Within PBEsol, the (101) surface of LaPd4Sn2 in I4/mcm (11.7 Å film) is found to have a calculated band gap of 0.0 eV.
Within BLYP, the (010) face of Hg₅BeTe₆ in Cm (6.7 Å thick layer) is found to have an electron affinity of 3.8 eV.